Calculated properties

When the (1 0 0) surface of GaIn₂Mg₅ in I4/mmm (6.7 Å thin film) is calculated with optB88-vdW (remark: doubtful), the electronic density of states near the Fermi level (within about 0.2 eV) is 0.512 states/eV per atom. We ran DFT-PBEsol on the (1 0 0) surface of BBaPRu₂ in I4mm (4.0 Å thin film) (remark: doubtful) and found that its electronic density of states near the Fermi level (within about 0.2 eV) is 0.545 states/eV per atom. We ran vdW-DF-cx on the (100) surface of BaCu2P2 in P4/nmm (4.2 Å film) and found that its electronic density of states near the Fermi level (within about 0.2 eV) is 0.489 states/eV per atom. When the (1 0 0) surface of N₂NbY in Pnma (8.4 Å thin film) is calculated with DFT-PBEsol (remark: doubtful: this method may have relaxed the cell to another structure than the given one), the electronic density of states near the Fermi level (within about 0.2 eV) is 0.437 states/eV per atom. When the (0 0 1) surface of Pd₂SbSr in Pnma (9.5 Å thin film) is calculated with DFT-PBEsol, the electronic density of states near the Fermi level (within about 0.2 eV) is 0.474 states/eV per atom. We ran TM on the (1 1 1) surface of Cu₂P in Fm3̄m (9.4 Å thin film) and found that its electronic density of states near the Fermi level (within about 0.2 eV) is 0.536 states/eV per atom. We ran DFT-PBEsol on the (100) surface of CaPt2GeSi in P4/nmm (8.5 Å film) and found that its electronic density of states near the Fermi level (within about 0.2 eV) is 0.583 states/eV per atom. We ran DFT-PBEsol on Rh8Ni in I4/mmm and found that its electronic density of states near the Fermi level (within about 0.2 eV) is 1.518 states/eV per atom, its Voigt–Reuss–Hill shear modulus is 155.4 GPa, its Young's modulus (Voigt–Reuss–Hill average) is 394.9 GPa, its c11 is 517.2 GPa, its c12 is 135.7 GPa and its c13 is 209.9 GPa. We ran DFT-PBEsol on the (0001) surface of As₂K₄Pd in R3̄m (9.2 Å thin film) and found that its electronic density of states near the Fermi level (within about 0.2 eV) is 0.714 states/eV per atom. When O₃TiW in C2/m is calculated with DFT (LDA), the electronic density of states near the Fermi level (within about 0.2 eV) is 0.562 states/eV per atom. We ran hybrid DFT (HSE06) on the (1 0 0) surface of Pt₂ScSrZn in I4̄m2 (10.4 Å thin film) and found that its electronic density of states near the Fermi level (within about 0.2 eV) is 0.321 states/eV per atom. We ran DFT (r2SCAN) on the (1 1 0) surface of Al₄Cu in I4/mmm (4.0 Å thin film) (remark: doubtful) and found that its electronic density of states near the Fermi level (within about 0.2 eV) is 0.534 states/eV per atom. We ran mTASK on the (1 1 0) surface of RuTaTiW in P4mm (4.4 Å thin film) and found that its electronic density of states near the Fermi level (within about 0.2 eV) is 1.051 states/eV per atom. We ran DFT (LDA) on the (110) surface of TaCu2Zn3 in P4/mmm (6.0 Å film) and found that its electronic density of states near the Fermi level (within about 0.2 eV) is 0.575 states/eV per atom. When the (1 0 0) surface of FeNiPt₂ in I4̄m2 (5.6 Å thin film) is calculated with DFT (r2SCAN), the electronic density of states near the Fermi level (within about 0.2 eV) is 0.975 states/eV per atom and the maximum site-projected spin moment is 3.459 Bohr magnetons. We ran hybrid DFT (HSE06) on the (1 0 0) surface of Co₄MnNi₄ in I4/mmm (3.7 Å thin film) and found that its electronic density of states near the Fermi level (within about 0.2 eV) is 0.296 states/eV per atom, its DOS spin polarization near EF is -12.59 % and its maximum site-projected spin moment is 3.924 Bohr magnetons.